Simulation summary

r²SCAN ΔSCF on r²SCAN+rVV10 geometries predicts that a surface Ni atom (bonded to H and 4 Si, and to Si of the adsorbate; 0.2 Å above the adsorbate-free surface's top heavy atom) beside intact adsorbed SiH2(NMe2)2 on bare NiSi(010), in the setting Pnma, whose b is the shortest axis (coverage 0.89 per nm²) (remark: its lab check passed, but had no case like this; the thin slab distorts; the surface is metastable, as it has a lower form) has a ΔBE(Ni 2p3/2) vs. the substrate peak of -0.03 eV, a Ni 2p3/2 BE shift from the substrate line (initial-state part only) of -0.13 eV and a relaxation contribution to the Ni 2p3/2 chemical shift with respect to the substrate peak of 0.10 eV.